Computed values

compound; case; theory; remark; result
amorphous InGaZnO4 of low density (4.75 g/cm³); "O atom (bonded to 1 In, 1 Ga and 1 Zn; 2.93 Å from the defect) at interstitial H (charge -1; as H on metal; nearest metals Ga at 1.6 Å, Zn at 2.4 Å, Ga at 3.3 Å, Zn at 3.4 Å and Zn at 3.5 Å)"; HSE06 on r²SCAN geometries; "such values missed their lab check; a learned potential made the glass; usually not the lowest form at this charge"; ¹⁷O NMR quadrupolar coupling parameter C_Q 4.42 MHz
a-In–Ga–Zn–O with cation ratio In:Ga:Zn = 2:1:3; "O atom (bonded to 2 In and 2 Zn; 3.31 Å from the defect) at an O vacancy holding one H (charge -1; as H on metal; the missing O was bonded to 1 In, 2 Ga and 1 Zn; nearest metals Ga at 1.3 Å, In at 1.7 Å, Zn at 2.7 Å, Ga at 3.1 Å and Zn at 3.3 Å)"; r2SCAN meta-GGA; "such values missed their lab check; a learned potential made the glass; metals trap two of the electrons, and in HSE06 such forms are almost never as stable as charge +1; the sign means little, as η is near 1"; "¹⁷O NMR quadrupolar coupling parameter C_Q -2.43 MHz; EFG asymmetry parameter η 0.94"
a-In–Ga–Zn–O with cation ratio In:Ga:Zn = 3:2:1; "O atom (bonded to 3 In; 2.67 Å from the defect) at interstitial H (charge -1; as a hydroxyl; nearest metals Zn at 2.6 Å, Ga at 2.6 Å, In at 2.8 Å, Ga at 2.9 Å and Zn at 3.3 Å)"; r2SCAN meta-GGA; "such values missed their lab check; a learned potential made the glass; metals trap two of the electrons, and in HSE06 such forms are almost never as stable as charge +1; includes a lasting rearrangement of the glass"; "¹⁷O NMR quadrupolar coupling parameter C_Q 5.55 MHz; EFG asymmetry parameter η 0.39"
a-In–Ga–Zn–O with cation ratio In:Ga:Zn = 1:3:2; O atom (bonded to 1 In, 1 Ga and 1 Zn at 1.92 to 2.05 Å), sample 7, generated by quenching, no defect introduced; r2SCAN meta-GGA; "such values missed their lab check; a learned potential made the glass"; "¹⁷O NMR quadrupolar coupling parameter C_Q -3.96 MHz; EFG asymmetry parameter η 0.80"